Computed values

With DFT-HSE06, we obtain for N on O's site near the interface of monoclinic HfO2(001) on amorphous SiO2 (0.5 Å into the monoclinic HfO2 from interface 2, at a site bonded to 2 Hf + 1 Si) (remark: one site in one model; this method missed its lab check) a transition level above valence band of monoclinic HfO2 (0/-1) of 2.14 eV, a transition level below conduction band of monoclinic HfO2 (0/-1) of 3.54 eV, a transition level above valence band of amorphous SiO2 (0/-1) of 2.75 eV and a transition level below conduction band of amorphous SiO2 (0/-1) of 4.72 eV.